Computed values

tetragonal SrAgIn6 intermetallic (space group P4/mmm, No. 123) was studied in r2SCAN meta-GGA, where its first-neighbor distance r(In–In) equals 2.76 Å, its shortest Ag–In bond length equals 2.89 Å and its shortest Sr–In bond length equals 3.75 Å.
monoclinic cesium lithium strontium chloride CsLiSrCl4 (space group P21/m, No. 11) was studied in r2SCAN+SOC, where its electronic band gap at the r2SCAN+SOC level equals 5.88 eV.
Within r2SCAN meta-GGA, La2IrPtC (space group P4/mmm) is found to have an elastic constant C11 of 177 GPa, an elastic constant C12 of 68.2 GPa, an elastic constant C13 of 47.4 GPa, an elastic constant C33 of 423 GPa, an elastic constant C44 of 13.6 GPa and an elastic constant C66 of 37.6 GPa.
Na5AgP2 (space group P63/mmc) was studied in r2SCAN meta-GGA, where its energy above the convex hull equals 19 meV per atom, its cohesive energy per atom equals 2.31 eV atom⁻¹ and its density equals 2.52 g/cc.
cubic Mg2Zn11 intermetallic (space group Pm-3, No. 200) was studied in r2SCAN meta-GGA, where its bulk modulus B0 equals 83 GPa.
orthorhombic NbAl2 intermetallic (space group Cmmm, No. 65) was studied in r2SCAN meta-GGA, where its interband part of Im ε(ω) at a photon energy of 3 eV equals 16 and its interband part of Im ε(ω) at a photon energy of 5 eV equals 11.
Within HSE06 hybrid DFT, type-I clathrate Si (space group Pm-3n) is found to have a theoretical smallest direct band-gap energy Eg,dir of 1.89 eV and a theoretical band-gap energy (incl. SOC) of 1.89 eV. As measured, Si (Fd-3m) has a band gap of 1.11 eV (300 K). As measured, Si (phase not stated) has a smallest direct gap of 3.4 eV (4.2 K, at Γ point).
triclinic CuKP3O9 (space group P1, No. 1) was studied in r2SCAN meta-GGA, where its me* (DOS) equals 10 m_e, its conduction-band effective DOS at 300 K equals 8.5e+20 per cm³, its energy offset of the next same-spin conduction band equals 3.36 eV, its absolute energy difference between the majority- and minority-spin conduction band edges equals 3.33 eV, its mh equals 36 m_e and its mdh* equals 11 m_e.
Within r2SCAN meta-GGA, tetragonal EuAcMg2 intermetallic (space group P4/mmm, No. 123) is found to have a Drude plasma energy ħΩ_p of 1.97 eV, a Fermi velocity vF (rms) of 2.71 ×10⁵ m/s, a product of electrical resistivity ρ and carrier mean free path λ of 37.1 ×10⁻¹⁶ Ω m², a minimum unscreened plasma frequency of 1.85 eV, a max. plasma freq. of 2.19 eV and a product of resistivity and electron mean free path along the most favourable axis of 30.4 ×10⁻¹⁶ Ω m².
Within r2SCAN meta-GGA, monoclinic Rb2HAsO4·6H2O (space group Cc, No. 9) is found to have an electric field gradient Vzz at As of 9.46 ×10²¹ V/m², a ηQ(As) of 0.29, an absolute value of eQV_zz/h at the arsenic nucleus of 71.1 MHz and a position of the highest-frequency peak in the arsenic NQR spectrum of 36.1 MHz.
cubic silver manganese chromium selenide AgMnCr4Se8 (space group F-43m, No. 216) was studied in r2SCAN meta-GGA, where its elastic constant C11 equals 96.2 GPa, its elastic constant C12 equals 61.2 GPa and its elastic constant C44 equals 24.1 GPa.
monoclinic vanadium(III) oxyfluoride (VOF) (space group P21/c, No. 14) was studied in r2SCAN+U, where its formation energy from the elements equals -2.83 eV atom⁻¹.
Within r2SCAN meta-GGA, cubic TiNbCrIr intermetallic (space group F-43m, No. 216) is found to have an occupation n_5d per Ir atom of 7.8 and an occupied Ir 5d band center relative to the Fermi level of -4.25 eV.
triclinic YbCaC2Br (space group P-1, No. 2) was studied in r2SCAN meta-GGA, where its formation energy from the elements equals -0.87 eV atom⁻¹.
Within r2SCAN meta-GGA, HfNb5 (space group Cmmm) is found to have a ρλ along the worst axis of 8.45 ×10⁻¹⁶ Ω m².
Within r2SCAN meta-GGA, monoclinic yttrium silver oxide YAg2O4 (space group C2/c, No. 15) is found to have an electric field gradient Vzz at Y of 1.10 ×10²¹ V/m² and a ηQ(Y) of 0.80.
Within HSE06 hybrid DFT, YCo2GaC (space group Cmcm) is found to have a theoretical energy gap of 0.00 eV.
Within r2SCAN+rVV10, monoclinic rubidium dysprosium actinium selenide Rb2DyAcSe4 (space group P2/m, No. 10) is found to have a formation energy from the elements of -2.04 eV atom⁻¹.
Within r2SCAN+rVV10, orthorhombic barium silver selenide Ba2AgSe3 (space group Cmcm, No. 63) is found to have an interband part of Im ε(ω) at a photon energy of 0.5 eV of 23, an interband part of Im ε(ω) at a photon energy of 0.75 eV of 16, an interband part of Im ε(ω) at a photon energy of 1 eV of 8.0, an interband part of Im ε(ω) at a photon energy of 1.25 eV of 1.6, an interband part of Im ε(ω) at a photon energy of 1.5 eV of 1.2 and an interband part of Im ε(ω) at a photon energy of 2 eV of 0.57.
Within r2SCAN+rVV10, cubic cesium hexaiodoplatinate(IV) (Cs2PtI6) (space group Fm-3m, No. 225) is found to have a me* (DOS) of 0.74 m_e, a conduction-band effective DOS at 300 K of 1.6e+19 per cm³, an energy separation between the two lowest conduction bands of 1.14 eV, a mh of 1.1 m_e, a mdh* of 4.1 m_e and a VB effective density of states at 300 K of 2.1e+20 per cm³.
Cs2CuFe3F12 (space group P-1) was studied in r2SCAN+U, where its occupation n_2p per F atom equals 5.7 and its fluorine 2p band centre (filled states only, valence band top at zero) equals -5.32 eV.
Within r2SCAN meta-GGA, tetragonal TaVAl2 intermetallic (space group P4/mmm, No. 123) is found to have a V spin moment magnitude (with SOC) of 0.97 Bohr magnetons.
Within r2SCAN+rVV10, orthorhombic CH6Cl5Hg2N3 (space group C2221, No. 20) is found to have a formation energy from the elements of -0.62 eV atom⁻¹.
tetragonal lanthanum yttrium silver antimonide LaYAg2Sb4 (space group P4mm, No. 99) was studied in r2SCAN+rVV10, where its interband part of Im ε(ω) at a photon energy of 3 eV equals 17 and its interband part of Im ε(ω) at a photon energy of 5 eV equals 7.8.